| Compound | Space group | Case | Functional | Remark | Result |
|---|---|---|---|---|---|
| aluminium | Fm-3m, no. 225 | compression ∥ [110], all other σij = 0 | r2SCAN meta-GGA | - | transverse strain along [001] at 0.8% compressive strain 0.3 %; transverse strain along [001] at 2% compressive strain 0.8 %; transverse strain along [001] at 4% compressive strain 1.5 %; transverse strain along [001] at 6% compressive strain 2.2 %; transverse strain along [001] at 8% compressive strain 3.0 %; transverse strain along [001] at 10% compressive strain 3.8 % |
| Si3N4 | P63/m | β-Si3N4-type structure, in compression along [0001], other stresses relaxed | r2SCAN meta-GGA | past the first instability in r2SCAN | transverse strain along [2-1-10] at 24% compressive strain 4.0 %; transverse strain along [2-1-10] at 25% compressive strain 4.6 %; transverse strain along [2-1-10] at 25.5% compressive strain 4.8 % |
| GaAs | F-43m | ordered alloy with Y on 1 of 8 Ga sites, neutral Ga7YAs8 cell of symmetry F-43m, in tension along [111], other stresses relaxed | r2SCAN meta-GGA | - | transverse strain perpendicular to the loading direction and to [1-10] at 1% tensile strain -0.3 %; transverse strain perpendicular to the loading direction and to [1-10] at 2.5% tensile strain -0.6 %; transverse strain perpendicular to the loading direction and to [1-10] at 5% tensile strain -1.2 %; transverse strain perpendicular to the loading direction and to [1-10] at 7.5% tensile strain -1.7 %; transverse strain perpendicular to the loading direction and to [1-10] at 10% tensile strain -2.1 %; transverse strain perpendicular to the loading direction and to [1-10] at 12.5% tensile strain -2.5 % |
| elemental silicon | Fd-3m, no. 227 | periodically ordered alloy containing 1 Zn_Si per 16 Si lattice sites, charge-neutral Si15Zn cell with F-43m symmetry, under [111] uniaxial tensile stress, remaining stresses zero | r2SCAN meta-GGA | - | transverse strain along [1-10] at 15% tensile strain -2.6 %; transverse strain along [1-10] at 17.5% tensile strain -2.7 %; transverse strain along [1-10] at 20% tensile strain -2.9 %; transverse strain along [1-10] at 22.5% tensile strain -3.0 % |
| iridium | Fm-3m, no. 225 | uniaxial tension along [111] superimposed on a constant hydrostatic tensile stress of 2 GPa, other stress components relaxed, stress and strain relative to the hydrostatic state | r2SCAN meta-GGA | - | transverse strain perpendicular to the loading direction and to [1-10] at 1% tensile strain -0.2 %; transverse strain perpendicular to the loading direction and to [1-10] at 2.5% tensile strain -0.5 %; transverse strain perpendicular to the loading direction and to [1-10] at 5% tensile strain -0.9 % |
| cobalt disilicide | Fm-3m, no. 225 | C1 (fluorite) structure, hydrostatic pressure held at 8 GPa, pulled along [111] with the remaining stresses relaxed to that hydrostatic state, stress and strain zeroed after pressurization | r2SCAN meta-GGA | - | transverse strain perpendicular to the loading direction and to [1-10] at 1% tensile strain -0.3 %; transverse strain perpendicular to the loading direction and to [1-10] at 2.5% tensile strain -0.7 %; transverse strain perpendicular to the loading direction and to [1-10] at 5% tensile strain -1.5 %; transverse strain perpendicular to the loading direction and to [1-10] at 7.5% tensile strain -2.3 %; transverse strain perpendicular to the loading direction and to [1-10] at 8.8% tensile strain -2.7 %; transverse strain perpendicular to the loading direction and to [1-10] at 9.4% tensile strain -2.9 % |
| aluminium nitride | P6_3mc, no. 186 | periodically ordered alloy containing 1 Fe_Al per 8 Al lattice sites, wurtzite phase, neutral Al7FeN8 cell with P3m1 symmetry, under uniaxial tensile stress in the [0001] direction | r2SCAN meta-GGA | - | transverse strain perpendicular to the loading direction and to [2-1-10] at 15% tensile strain -1.6 %; transverse strain perpendicular to the loading direction and to [2-1-10] at 17.5% tensile strain -1.5 % |
| TiN | Fm-3m | in compression along [110], other stresses relaxed | r2SCAN meta-GGA | past the first instability in r2SCAN | transverse strain along [001] at 20% compressive strain 0.1 %; transverse strain along [001] at 22% compressive strain 0.4 %; transverse strain along [001] at 23% compressive strain 0.8 %; transverse strain along [001] at 23.5% compressive strain 0.9 %; transverse strain along [001] at 24% compressive strain 1.1 %; transverse strain along [001] at 25.1% compressive strain 1.5 % |
| RuAl | Pm-3m | in tension along [110], other stresses relaxed | r2SCAN meta-GGA | run without spin, though a magnetic state lies lower at the highest stress; past the first instability in r2SCAN | transverse strain perpendicular to the loading direction and to [001] at 32.5% tensile strain -4.1 % |
| gallium mononitride | P6_3mc, no. 186 | WZ structure, constant hydrostatic P = 4 GPa, tension ∥ [2-1-10], other σij relaxed, σ and ε referenced to the hydrostatic state at P | r2SCAN meta-GGA | - | transverse strain along [0001] at 26.2% tensile strain -5.8 % |
| ruthenium monosilicide | Pm-3m, no. 221 | under uniaxial tension along [110], all other stress components relaxed | r2SCAN meta-GGA | - | transverse strain along [001] at 1% tensile strain -0.1 %; transverse strain along [001] at 2.5% tensile strain -0.2 %; transverse strain along [001] at 5% tensile strain -0.4 % |
| moly disilicide | I4/mmm, no. 139 | C11b-type structure, compressive loading in the [001] direction, uniaxial stress state | r2SCAN meta-GGA | - | transverse strain along [100] at 0.8% compressive strain 0.1 %; transverse strain along [100] at 2% compressive strain 0.4 %; transverse strain along [100] at 4% compressive strain 0.7 %; transverse strain along [100] at 6% compressive strain 1.1 %; transverse strain along [100] at 8% compressive strain 1.6 %; transverse strain along [100] at 10% compressive strain 2.1 % |